monoclinic Sc2Hf2Pd9Pt3 (C2/m) | PET-OMat-S (machine-learned potential) | lowest zone-centre optic mode frequency (negative when imaginary): 80.88 cm-1